Computed values

Si(001)(2×1)-H, cell's unreacted Si-H bonds (14, held in place) around the step BH3(g) + H* → BH2* + H2(g) (at a surface Ge atom next to Ge), 2.4 nm² supercell by PBEsol Born charges (remark: not checked against measurements; the product may have lower forms; rough, from few k-points) → total IR absorption intensity of these bonds' stretches in the step's product state (E-field along the surface normal) 166 km/mol